Calculated properties

At the r²SCAN+rVV10 level, the reaction Na-O + NH3 → Na-NH2 + H-O of one molecule with one Na-O bond in amorphous Na2Si2O5 (at one 2.24 Å bond picked as typical, with the attacked Na bonded to 5 O, and the leaving O to 1 Si and 3 Na at angles of 86°, 116° and 120° to the bond, in the product) (remark: a learned potential made the glass; other bonds change too; the attacked bond doesn't fully break) shows a net Bader charge of the sodium atom under attack of 0.87 e, a q_Bader(leaving O) of -1.55 e, a Bader charge on the N atom of the molecule of -1.47 e and a Bader charge on the transferred H atom of 0.64 e.